Calculated properties

wurtzite ZnO, Pd replacing Zn (Pd_Zn), 1/18 substitution | r2SCAN+rVV10 | M_tot per cell: 2 Bohr magnetons | maximum local spin moment: 1.147 Bohr magnetons
triclinic Tl3TiOF5 (P1, triclinic), Sb replacing Ti (Sb_Ti), 1/4 substitution | r2SCAN+rVV10 | M_tot per cell: 1 Bohr magnetons | maximum local spin moment: 0.167 Bohr magnetons
ScAl5N6 (P-4m2), neutral N vacancy (site 2 of 3), 48-atom cell | rSCAN (remark: doubtful: the moment doesn't fit the electron count, so bands are partly filled on this k-mesh) | M_tot per cell: 0.556 Bohr magnetons | maximum local spin moment: 0.051 Bohr magnetons
rhombohedral BiFeO3, Te replacing Fe (Te_Fe), 1/8 substitution | r2SCAN+rVV10 | M_tot per cell: 4.002 Bohr magnetons | maximum local spin moment: 3.858 Bohr magnetons
Sr2CuCrO3S (P4/nmm), Ni substituting for Cu, 12.5% Ni | r2SCAN | M_tot per cell: 25 Bohr magnetons | maximum local spin moment: 2.440 Bohr magnetons
β-TeO3, Ga replacing Te (Ga_Te), 1/8 substitution | vdW-DF2 | M_tot per cell: 3 Bohr magnetons | maximum local spin moment: 0.316 Bohr magnetons
trigonal NaAgMnTe2 (P3m1, trigonal) | HLE17 | M_tot per cell: 30.02 Bohr magnetons | maximum local spin moment: 4.487 Bohr magnetons
Fe (Fm-3m), Li substituting for Fe, 1 in 27 | TM (remark: doubtful: the cells may be in different spin or electronic states, so their differences needn't come from the stated change) | M_tot per cell: 26.58 Bohr magnetons